[r2SCAN] Mg4RhPt (space group C2/m, no. 12): real part of the relative permittivity at 633 nm = -7.8, ε″(633 nm) = 13
[r2SCAN] BaRh3Si6 (space group Cmcm): real part of the relative permittivity at 633 nm = 9.0, ε″(633 nm) = 19
[r2SCAN+rVV10] La5RhS4 (space group I4/mmm): real part of the relative permittivity at 633 nm = -1.4, ε″(633 nm) = 4.1
[r2SCAN] SrAgGa4 (space group Cmcm, no. 63): real part of the relative permittivity at 633 nm = -19, ε″(633 nm) = 26
[r2SCAN] Pd5In2Ga (space group Pbam, no. 55): real part of the relative permittivity at 633 nm = -8.1, ε″(633 nm) = 14
[r2SCAN] Zr2IrZn (space group P21/m, no. 11): real part of the relative permittivity at 633 nm = -0.35, ε″(633 nm) = 22
[r2SCAN] CaRhIr2B2 (space group Cmmm, no. 65): real part of the relative permittivity at 633 nm = 8.3, ε″(633 nm) = 14
[r2SCAN] ScNi2In (space group Fm-3m, no. 225): real part of the relative permittivity at 633 nm = -3.2, ε″(633 nm) = 14
[r2SCAN] Mg3Rh4Si (space group I4/mmm, no. 139): real part of the relative permittivity at 633 nm = -2.9, ε″(633 nm) = 17
[r2SCAN] Zr4Co3In16 (space group P4/mmm, no. 123): real part of the relative permittivity at 633 nm = 4.1, ε″(633 nm) = 22
[r2SCAN+rVV10] Pd2PtTe6 (space group C2/m, no. 12): real part of the relative permittivity at 633 nm = -0.05, ε″(633 nm) = 23
[r2SCAN] Sr2Ni3CuSb4 (space group P-4m2, no. 115): real part of the relative permittivity at 633 nm = -1.1, ε″(633 nm) = 6.4